Simulation summary

According to r²SCAN with half a core hole, an O atom (neighbours Ga at 1.88 Å (which has 4 O), In at 2.04 Å (4 O), In at 2.07 Å (5 O); 2.35 Å from the defect) at an O vacancy (charge +2; the missing O was bonded to 2 In and 1 Ga; nearest metals In at 2.1 Å, In at 2.5 Å, Ga at 2.6 Å, Ga at 3.2 Å and Zn at 3.6 Å) in InGaZnO4 in a low-density amorphous state at 5.53 g/cm³ (remark: such values missed their lab check; a learned potential made the glass; includes a lasting rearrangement of the glass) has a shift of the onset of the O K-edge absorption (relative to the same atom without the defect) of 0.13 eV and a shift of the centroid of the O K-edge absorption (relative to the same atom without the defect) of 0.04 eV.